Simulation summary

r2SCAN meta-GGA run on Mg4Rh3Ag (I4/mmm) finished: mean Bader charge (Mg) = 1.58 e, mean Bader charge (Rh) = -1.74 e, mean Bader charge (Ag) = -1.11 e
r2SCAN meta-GGA run on Ni4Zn3Ga (Pmma) finished: mean Bader charge (Ni) = -0.26 e, mean Bader charge (Zn) = 0.24 e, mean Bader charge (Ga) = 0.30 e
r2SCAN meta-GGA run on HfZrPd4Al2 (P-6m2) finished: mean Bader charge (Hf) = 1.82 e, mean Bader charge (Zr) = 1.78 e, mean Bader charge (Pd) = -1.72 e, mean Bader charge (Al) = 1.64 e
r2SCAN meta-GGA run on Hf3CuSi3 (C2/m) finished: mean Bader charge (Hf) = 1.40 e, mean Bader charge (Cu) = -0.71 e, mean Bader charge (Si) = -1.16 e
r2SCAN+rVV10 run on Rb4Sc3PaSe8 (R-3m) finished: mean Bader charge (Rb) = 0.77 e, mean Bader charge (Sc) = 1.78 e, mean Bader charge (Pa) = 2.04 e, mean Bader charge (Se) = -1.31 e
r2SCAN meta-GGA run on Mo4Al (I4/m) finished: mean Bader charge (Mo) = -0.23 e, mean Bader charge (Al) = 0.91 e
r2SCAN+rVV10 run on C16H15N3OS (P-1) finished: mean Bader charge (C) = 0.18 e, mean Bader charge (H) = 0.09 e, mean Bader charge (O) = -1.15 e, mean Bader charge (N) = -0.98 e, mean Bader charge (S) = -0.01 e
r2SCAN meta-GGA run on NbRu5Si4 (P4/mmm) finished: mean Bader charge (Nb) = 1.03 e, mean Bader charge (Ru) = -0.86 e, mean Bader charge (Si) = 0.82 e
r2SCAN meta-GGA run on Cs2YbF5 (C2/m) finished: mean Bader charge (Cs) = 0.92 e, mean Bader charge (Yb) = 2.30 e, mean Bader charge (F) = -0.83 e
r2SCAN+U run on SrVMoO6 (P1) finished: mean Bader charge (Sr) = 1.71 e, mean Bader charge (V) = 2.18 e, mean Bader charge (Mo) = 2.89 e, mean Bader charge (O) = -1.13 e
r2SCAN meta-GGA run on CaCoIr2Ga4 (R-3m) finished: mean Bader charge (Ca) = 1.42 e, mean Bader charge (Co) = 0.04 e, mean Bader charge (Ir) = -1.44 e, mean Bader charge (Ga) = 0.35 e
r2SCAN meta-GGA run on Ca3Ni3Si2 (Pnma) finished: mean Bader charge (Ca) = 1.06 e, mean Bader charge (Ni) = -0.68 e, mean Bader charge (Si) = -0.57 e
r2SCAN meta-GGA run on CaScCu4 (F-43m) finished: mean Bader charge (Ca) = 1.27 e, mean Bader charge (Sc) = 1.45 e, mean Bader charge (Cu) = -0.68 e
r2SCAN+U run on Ba3Al2MoO8 (P-3m1) finished: mean Bader charge (Ba) = 1.57 e, mean Bader charge (Al) = 2.54 e, mean Bader charge (Mo) = 2.37 e, mean Bader charge (O) = -1.52 e
r2SCAN+rVV10 run on C22H32N12O10Zn (P-1) finished: mean Bader charge (Zn) = 1.47 e, mean Bader charge (C) = 0.59 e, mean Bader charge (O) = -1.26 e, mean Bader charge (N) = -0.92 e, mean Bader charge (H) = 0.29 e
r2SCAN meta-GGA run on BaBiF6 (R-3m) finished: mean Bader charge (Ba) = 1.78 e, mean Bader charge (Bi) = 2.54 e, mean Bader charge (F) = -0.72 e
r2SCAN meta-GGA run on tetragonal Cu2CdGeSe4 finished: mean Bader charge (Cu) = 0.42 e, mean Bader charge (Cd) = 0.81 e, mean Bader charge (Ge) = 0.97 e, mean Bader charge (Se) = -0.65 e
r2SCAN meta-GGA run on CoMn2Ti2S8 (C2/m) finished: mean Bader charge (Co) = 0.77 e, mean Bader charge (Mn) = 1.33 e, mean Bader charge (Ti) = 1.83 e, mean Bader charge (S) = -0.89 e
r2SCAN+rVV10 run on AuRuTe4 (P2/m) finished: mean Bader charge (Au) = -0.28 e, mean Bader charge (Ru) = -0.04 e, mean Bader charge (Te) = 0.08 e
r2SCAN meta-GGA run on Ti2RuGa3 (P63/mmc) finished: mean Bader charge (Ti) = 1.21 e, mean Bader charge (Ru) = -1.42 e, mean Bader charge (Ga) = -0.33 e
r2SCAN meta-GGA run on ScRhZn2 (I4/mmm) finished: mean Bader charge (Sc) = 1.57 e, mean Bader charge (Rh) = -1.15 e, mean Bader charge (Zn) = -0.21 e
r2SCAN meta-GGA run on SrIr2Zn2B (P4/mmm) finished: mean Bader charge (Sr) = 1.39 e, mean Bader charge (Ir) = -0.71 e, mean Bader charge (Zn) = 0.06 e, mean Bader charge (B) = -0.08 e
r2SCAN meta-GGA run on Pb2(CO3)Cl2 (P4/mbm) finished: mean Bader charge (Pb) = 1.46 e, mean Bader charge (C) = 2.36 e, mean Bader charge (O) = -1.28 e, mean Bader charge (Cl) = -0.72 e
r2SCAN meta-GGA run on SrInSi (P63/mmc) finished: mean Bader charge (Sr) = 1.36 e, mean Bader charge (In) = -0.32 e, mean Bader charge (Si) = -1.05 e
r2SCAN+rVV10 run on Ca3GaSb3 (Pnma) finished: mean Bader charge (Ca) = 1.41 e, mean Bader charge (Ga) = 0.18 e, mean Bader charge (Sb) = -1.47 e
r2SCAN+rVV10 run on KCaBiBr6 (P-31c) finished: mean Bader charge (K) = 0.86 e, mean Bader charge (Ca) = 1.56 e, mean Bader charge (Bi) = 1.55 e, mean Bader charge (Br) = -0.66 e
r2SCAN meta-GGA run on La2AuGa3 (Pmm2) finished: mean Bader charge (La) = 1.54 e, mean Bader charge (Au) = -1.30 e, mean Bader charge (Ga) = -0.59 e
r2SCAN+rVV10 run on SbClF8 (P-1) finished: mean Bader charge (Sb) = 3.40 e, mean Bader charge (Cl) = 1.51 e, mean Bader charge (F) = -0.61 e
r2SCAN meta-GGA run on VCr2Fe (F-43m) finished: mean Bader charge (V) = 0.63 e, mean Bader charge (Cr) = -0.03 e, mean Bader charge (Fe) = -0.57 e
r2SCAN+rVV10 run on SnCl4 (P21/c) finished: mean Bader charge (Sn) = 2.07 e, mean Bader charge (Cl) = -0.52 e
r2SCAN meta-GGA run on La2Pt2Sb (P4/mbm) finished: mean Bader charge (La) = 1.58 e, mean Bader charge (Pt) = -1.27 e, mean Bader charge (Sb) = -0.62 e
r2SCAN meta-GGA run on KSiBO4 (P31c) finished: mean Bader charge (K) = 0.86 e, mean Bader charge (Si) = 3.34 e, mean Bader charge (B) = 2.47 e, mean Bader charge (O) = -1.67 e